Calculated properties

formula, system, method, result
isolated neutral O–Cu atom pair, lowest-energy electronic state found, scalar-relativistic r2SCAN, highest occupied molecular orbital energy at a separation of 0.9 Å -5.64 eV; highest occupied molecular orbital energy at a separation of 1 Å -5.61 eV; highest occupied molecular orbital energy at a separation of 1.1 Å -6.17 eV; highest occupied molecular orbital energy at a separation of 1.2 Å -6.04 eV; highest occupied molecular orbital energy at a separation of 1.3 Å -5.92 eV; highest occupied molecular orbital energy at a separation of 1.4 Å -5.82 eV
isolated neutral K–Sr atom pair, lowest-energy electronic state found, scalar-relativistic r2SCAN, highest occupied molecular orbital energy at a separation of 0.25 Å -3.15 eV; highest occupied molecular orbital energy at a separation of 0.3 Å -3.04 eV; highest occupied molecular orbital energy at a separation of 0.35 Å -2.82 eV; highest occupied molecular orbital energy at a separation of 0.4 Å -2.92 eV; highest occupied molecular orbital energy at a separation of 0.45 Å -2.70 eV; highest occupied molecular orbital energy at a separation of 0.5 Å -2.68 eV
isolated neutral Ne–S atom pair, lowest-energy electronic state found, scalar-relativistic r2SCAN, highest occupied molecular orbital energy at a separation of 2.4 Å -6.24 eV; highest occupied molecular orbital energy at a separation of 2.6 Å -6.30 eV; highest occupied molecular orbital energy at a separation of 2.8 Å -6.34 eV
isolated neutral K–Pb atom pair, lowest-energy electronic state found, scalar-relativistic r2SCAN, highest occupied molecular orbital energy at a separation of 2.2 Å -3.04 eV; highest occupied molecular orbital energy at a separation of 2.4 Å -3.18 eV; highest occupied molecular orbital energy at a separation of 2.6 Å -3.32 eV; highest occupied molecular orbital energy at a separation of 2.8 Å -3.41 eV
isolated neutral Rb–Sb atom pair, lowest-energy electronic state found, scalar-relativistic r2SCAN, highest occupied molecular orbital energy at a separation of 2.2 Å -3.65 eV; highest occupied molecular orbital energy at a separation of 2.4 Å -3.39 eV; highest occupied molecular orbital energy at a separation of 2.6 Å -3.16 eV; highest occupied molecular orbital energy at a separation of 2.8 Å -2.98 eV; highest occupied molecular orbital energy at a separation of 3 Å -3.04 eV
isolated neutral Li–O atom pair, lowest-energy electronic state found, scalar-relativistic r2SCAN, highest occupied molecular orbital energy at a separation of 0.05 Å -2.94 eV; highest occupied molecular orbital energy at a separation of 0.07 Å -2.87 eV; highest occupied molecular orbital energy at a separation of 0.1 Å -2.77 eV; highest occupied molecular orbital energy at a separation of 0.125 Å -2.67 eV; highest occupied molecular orbital energy at a separation of 0.15 Å -2.61 eV; highest occupied molecular orbital energy at a separation of 0.2 Å -2.69 eV
isolated neutral Tc–W atom pair, lowest-energy electronic state found, scalar-relativistic r2SCAN, highest occupied molecular orbital energy at a separation of 1.4 Å -3.53 eV; highest occupied molecular orbital energy at a separation of 1.5 Å -3.57 eV; highest occupied molecular orbital energy at a separation of 1.6 Å -3.54 eV; highest occupied molecular orbital energy at a separation of 1.8 Å -3.48 eV; highest occupied molecular orbital energy at a separation of 2 Å -3.86 eV
isolated neutral Mo–Lu atom pair, lowest-energy electronic state found, scalar-relativistic r2SCAN, highest occupied molecular orbital energy at a separation of 0.35 Å -3.96 eV; highest occupied molecular orbital energy at a separation of 0.4 Å -2.74 eV; highest occupied molecular orbital energy at a separation of 0.45 Å -3.90 eV; highest occupied molecular orbital energy at a separation of 0.5 Å -4.88 eV; highest occupied molecular orbital energy at a separation of 0.6 Å -4.92 eV; highest occupied molecular orbital energy at a separation of 0.7 Å -5.25 eV
isolated neutral He–O atom pair, lowest-energy electronic state found, scalar-relativistic r2SCAN, highest occupied molecular orbital energy at a separation of 1.2 Å -8.27 eV; highest occupied molecular orbital energy at a separation of 1.3 Å -7.65 eV; highest occupied molecular orbital energy at a separation of 1.4 Å -7.65 eV; highest occupied molecular orbital energy at a separation of 1.5 Å -7.68 eV; highest occupied molecular orbital energy at a separation of 1.6 Å -7.72 eV; highest occupied molecular orbital energy at a separation of 1.8 Å -7.79 eV
isolated neutral Ne–Pb atom pair, lowest-energy electronic state found, scalar-relativistic r2SCAN, highest occupied molecular orbital energy at a separation of 0.6 Å -5.37 eV; highest occupied molecular orbital energy at a separation of 0.7 Å -5.12 eV; highest occupied molecular orbital energy at a separation of 0.8 Å -4.71 eV; highest occupied molecular orbital energy at a separation of 0.9 Å -4.20 eV; highest occupied molecular orbital energy at a separation of 1 Å -3.93 eV; highest occupied molecular orbital energy at a separation of 1.1 Å -4.49 eV
an isolated pair of neutral Ni and Cs atoms, lowest electronic state found, scalar-relativistic r2SCAN, highest occupied molecular orbital energy at a separation of 1.3 Å -2.84 eV; highest occupied molecular orbital energy at a separation of 1.4 Å -2.86 eV; highest occupied molecular orbital energy at a separation of 1.5 Å -2.87 eV; highest occupied molecular orbital energy at a separation of 1.6 Å -2.88 eV; highest occupied molecular orbital energy at a separation of 1.8 Å -2.94 eV; highest occupied molecular orbital energy at a separation of 2 Å -3.05 eV
isolated neutral O–Tl atom pair, lowest-energy electronic state found, scalar-relativistic r2SCAN, highest occupied molecular orbital energy at a separation of 1.8 Å -6.48 eV